{"formula": "ZrNi2Ge2", "sg": "I4/mmm", "xc": "WC", "electronic DOS in a window of about ±0.4 eV centered on the Fermi energy [states/eV per atom]": 0.652}
{"formula": "Gd2Ni2SnGe", "sg": "P-6m2", "case": "1 + 1 superlattice", "xc": "SCAN+rVV10", "electronic DOS in a window of about ±0.4 eV centered on the Fermi energy [states/eV per atom]": 0.637, "spin polarisation of the electronic states near the Fermi level [%]": 2.38, "maximum local spin moment [μB]": 6.913}
{"formula": "tetragonal Co2WNbTa2Ti2", "sg": "#115", "case": "2:2 superlattice", "xc": "DFT-r2SCAN", "density [g/cc]": 11.72, "average distance from each atom to its closest neighbor [angstrom]": 2.694, "a [angstrom]": 4.403, "cell length c [angstrom]": 12.46, "average distance from Nb to its 8 nearest neighbors [angstrom]": 2.701, "average distance from W to its 8 nearest neighbors [angstrom]": 2.692}
{"formula": "triclinic Sn2Mg2SbPAs2", "sg": "#1", "case": "2:2 superlattice", "xc": "DFT-HSE06", "average distance from Sb to its 4 nearest neighbors [angstrom]": 2.775}